Simulation summary

Ge(100)-(2×1) with two Cl atoms per dimer, one at each end, surface Ge atom (bonded to Cl and 2 Ge, and to O of the adsorbate; 1.0 Å below the adsorbate-free surface's top heavy atom) beside reacted RuO4 (inserted into a surface bond), 0.78 nm⁻² coverage | PBEsol ΔSCF on r2SCAN+rVV10 geometries (remark: its lab check passed, but had no case like this; a 3p hole stands in for the 3d one; other products may be lower) | binding energy E_b of the germanium 3d5/2 level with respect to the vacuum level of the surface without adsorbates (calibrated to one measured line) 35.71 eV | ΔBE(Ge 3d5/2) vs. the substrate peak 0.50 eV